First-principles data

formula & space group & system & functional & remark & result & experiment \\
\hline
InZn4Cd11NTe15 & Cm & spin-paired calculation & HSEsol & - & atomic volume 30.8 Å^3/atom & - \\
Y-Pd compound Y3Pd2 & R-3 & (21-31) face & DFT-r2SCAN & - & WF 3.34 eV & - \\
DyNi2P2 (dysprosium nickel phosphide) & I4/mmm & - & DFT-r2SCAN & 4f moments left out & net magnetic moment μ 0.00 μ_B/atom & - \\
Mo2FeB2 & P4/mbm & (201) surface, slab: large & the study of adsorption in BEEF-vdW (on RPBE's structures) & - & σ_BEEF-vdW(ΔE_ads(C)) 0.21 eV; σ_BEEF-vdW(ΔE_ads(O)) 0.18 eV; BEEF-vdW ensemble uncertainty in the adsorption energy difference between C and O 0.29 eV & - \\
AuMn2LaTe2O12 & P-1 & - & r²SCAN+U & - & formation energy -1.68 eV/atom & - \\
Cu12Ga5Al7S24 (copper gallium aluminum sulfide) & P1 & gap: HSE06, wavelength: 589, thickness: 500 & an independent-particle absorption spectrum (r²SCAN, shifted to HSE06's gap) & - & calculated energy of the absorption threshold above the fundamental gap 0.09 eV; n at 589 nm 2.58; optical birefringence at 589 nm 0.042 & - \\
BaLaS2 (barium lanthanum sulfide) & R-3m & - & DFT-r2SCAN & - & formation energy -2.40 eV/atom & - \\
InGa3Sb4 (indium gallium antimonide) & Pmn21 & - & DFT-HSE06 & - & calculated minimum direct band gap 0.55 eV; calculated Eg (with SOC) 0.31 eV; ρ 5.55 g/cm3; energy relative to competing phases 18 meV per atom & Ga0.75In0.25Sb (alloy, F-43m): band gap 0.5 eV (polycrystal, 300 K, electrical and optical) \\
CsRu2As2 (cesium ruthenium arsenide) & I4/mmm & face: (0 0 1) & DFT-r2SCAN & - & Wulff-averaged surface energy 0.66 J/m^2; percentage area of the main crystallographic form in the equilibrium habit 55 %; equilibrium morphology flatness 2.91; elongation of the equilibrium crystal shape 1; sphericity of the equilibrium crystal shape 0.78; formation energy of a 5 nm nanoparticle -0.339 eV/atom & - \\
(111)-oriented PdMg7Cu16Si8Se24S8 surface & Cm & - & DFT-r2SCAN & - & surface energy 0.49 J/m^2 & - \\
VNd7O4Se8 & Pbam & - & DFT-r2SCAN & 4f levels left out & calculated E_gap 0.69 eV & - \\
Ag8Ir8O27 (silver iridium oxide) & P-4m2 & - & DFT-r2SCAN & - & bulk modulus 159 GPa & - \\